Computed values

| compound | symmetry | system | theory | remark | result |
|---|---|---|---|---|---|
| β-phase ZrF4(-111) | - | top Zr atom (originally bonded to 6 F) carrying 2 Br (the surface has 2 F fewer), simulation cell with a 1.80 nm² cross-section parallel to the surface | r2SCAN+rVV10 | a state may be metastable | Bader charge of the Zr atom 2.66 e; total Bader charge of the ligands -1.08 e; outward displacement of the Zr atom 0.13 Å; length of the Zr atom's shortest bond to the surface 2.06 Å; number of the Zr atom's remaining bonds to the surface 4 |
| β-ZrF4(100) plus one ZrF4 formula unit | - | added Zr atom (originally bonded to 6 F) carrying 2 CH3 (the surface has 2 F fewer), simulation cell with a 1.54 nm² cross-section parallel to the surface | r2SCAN+rVV10 | - | Bader charge of the Zr atom 2.52 e; total Bader charge of the ligands -0.90 e; outward displacement of the Zr atom -0.28 Å; length of the Zr atom's shortest bond to the surface 2.14 Å; number of the Zr atom's remaining bonds to the surface 5 |
| alpha-Si3N4 | - | Zr_Si, Wyckoff 6c, CN = 4 (N), d_avg = 1.74 Å | r²SCAN | - | Bader charge of the Zr atom (defect charge 0) 2.39 e; Bader charge of the Zr atom (defect charge -1) 2.06 e; Bader charge of the Zr atom (defect charge -3) 1.84 e; Bader charge of the Zr atom (defect charge -4) 2.02 e |
| In3AlAs4 | P-43m | Zr on In's site, an ordered alloy | r2SCAN+rVV10 | - | Bader charge of the Zr atom (defect charge +1) 1.81 e |